Calculated properties

Formula  Space group  Method  Theoretical E_g^SOC [eV]
La2GaBi  Cmcm  r2SCAN+rVV10  0.00